DFT results

| crystal | space group | case | functional | nearest-neighbor distance averaged over all atoms [angstrom] | height difference between the highest and lowest nuclei in the film [angstrom] | min. internuclear distance [angstrom] |
|---|---|---|---|---|---|---|
| MgCd2O3 | P-3m1 | (10-10) surface, 5.6 Å film | GGA-PBE | 2.077 | 4.915 | 1.979 |
| SrBi3(111) surface | Pm-3m, cubic | 8.6 Å film | GGA-PBEsol | 3.444 | 5.572 | 3.437 |
| PdNi(10-10) surface | R-3m, rhombohedral | 3.8 Å film | DFT-LDA | 2.424 | 2.735 | 2.308 |
| HfTaN2(11-20) surface | P-6m2, hexagonal | 9.0 Å film | GGA-PBEsol | 2.126 | 7.558 | 2.011 |